Computed values

## BiIn2SbO8 (space group Immm)
r²SCAN results
E_f: -1.5 eV per atom